We ran WC on Ga₂GeIn (P4/mmm) (remark: doubtful) and found that its average DOS within approximately ±0.2 eV of the Fermi level is 0.373 states/eV per atom and its Fermi-surface average of vF is 11.93 10⁵ m/s.
We ran OFR2 on AlCo₂Cu (I4/mmm) and found that its average DOS within approximately ±0.2 eV of the Fermi level is 0.883 states/eV per atom, its Fermi-surface average of vF is 2.737 10⁵ m/s, its electron spin polarization in an energy window around EF is -64.61 % and its maximum local spin moment is 1.216 μB.
When C₄SiTaV₂ (P3m1) is calculated with HSE, the average DOS within approximately ±0.2 eV of the Fermi level is 0.417 states/eV per atom, the arithmetic mean of the Voigt and Reuss shear moduli is 91.21 GPa, the polycrystalline Young's modulus (Hill) is 240.9 GPa, the single-crystal elastic constant C11 is 373.5 GPa, the single-crystal elastic constant C12 is 152.9 GPa and the single-crystal elastic constant C13 is 147.1 GPa.
We ran HSE on MgPtNiZn (I-4m2) and found that its average DOS within approximately ±0.2 eV of the Fermi level is 0.218 states/eV per atom and its Fermi-surface average of vF is 10.58 10⁵ m/s.
We ran MS2 on HgGaSe2 (R-3m) and found that its average DOS within approximately ±0.2 eV of the Fermi level is 0.197 states/eV per atom and its Fermi-surface average of vF is 11.08 10⁵ m/s.
When Au₂MoTa (Cmmm) is calculated with GGA-PBEsol, the average DOS within approximately ±0.2 eV of the Fermi level is 0.885 states/eV per atom, the Fermi-surface average of vF is 4.161 10⁵ m/s, the arithmetic mean of the Voigt and Reuss shear moduli is 79.09 GPa, the polycrystalline Young's modulus (Hill) is 212.7 GPa, the direction-averaged Drude plasma frequency is 5.966 eV and the mean ρ0 × λ over crystal directions is 7.528 10⁻¹⁶ Ω m².
When Ti3NbMoGa3 (P4mm) is calculated with rMS-RPBEl, the average DOS within approximately ±0.2 eV of the Fermi level is 1.046 states/eV per atom.
When ScZrMo4 (F-43m) is calculated with SOGGA, the average DOS within approximately ±0.2 eV of the Fermi level is 0.722 states/eV per atom.
We ran GGA-PBEsol on NiPSi (F4̄3m) (at the lattice parameters of NiAlP) and found that its average DOS within approximately ±0.2 eV of the Fermi level is 0.586 states/eV per atom, its Fermi-surface average of vF is 5.236 10⁵ m/s, its maximum local spin moment is 0.000 μB, its direction-averaged Drude plasma frequency is 6.132 eV and its mean ρ0 × λ over crystal directions is 8.038 10⁻¹⁶ Ω m².
When IrLuSi₃ (I4mm) is calculated with GGA-PBEsol, the average DOS within approximately ±0.2 eV of the Fermi level is 0.264 states/eV per atom, the arithmetic mean of the Voigt and Reuss shear moduli is 54.98 GPa, the polycrystalline Young's modulus (Hill) is 146.2 GPa, the single-crystal elastic constant C11 is 209.7 GPa, the single-crystal elastic constant C12 is 88.70 GPa and the single-crystal elastic constant C13 is 113.1 GPa.
When CuF₅Rb₂ (P4/mmm) is calculated with PBEsol+D3(BJ) (remark: not the ground state), the average DOS within approximately ±0.2 eV of the Fermi level is 0.393 states/eV per atom, the electron spin polarization in an energy window around EF is 79.60 % and the maximum local spin moment is 0.570 μB.
We ran WC on CuRu₂ (R32) and found that its average DOS within approximately ±0.2 eV of the Fermi level is 1.301 states/eV per atom.
When Al₄Co (R3̄m) is calculated with optPBE-vdW, the average DOS within approximately ±0.2 eV of the Fermi level is 0.498 states/eV per atom, the electron spin polarization in an energy window around EF is -18.06 % and the maximum local spin moment is 0.582 μB.
When Ag₂BaCaCd₂ (P3̄m1) (at the lattice parameters of BaCaAu₂Ag₂) is calculated with WC, the average DOS within approximately ±0.2 eV of the Fermi level is 0.599 states/eV per atom.
We ran TASK on Pd₄S (P4̄2₁c) (uniaxial strain ε = +2% along [110]) and found that its average DOS within approximately ±0.2 eV of the Fermi level is 0.489 states/eV per atom.
When Ag₃AuInSn (P3m1) (at the lattice parameters of Pd₃AuInSn) is calculated with HSE, the average DOS within approximately ±0.2 eV of the Fermi level is 0.240 states/eV per atom.